Calculated properties

crystal & case & method & remark & BE(Mo 3d5/2) relative to the Fermi edge with single-line experimental calibration [eV] & Mo 3d5/2 chemical shift referenced to the substrate's own Mo 3d5/2 line [eV] \\
\hline
Mo(110) slab with a p(2×1) array of O adatoms in threefold-coordinated hollows (½ monolayer) & surface Mo atom (bonded to 10 Mo, and to O of the adsorbate; 1.2 Å below the adsorbate-free surface's top heavy atom) beside reacted HCOOH (split into CHO2 (on Mo) and H (on O)), at a coverage of 0.89/nm² & PBEsol ΔSCF on r2SCAN+rVV10 geometries & other products may be lower & 227.70 & -0.20 \\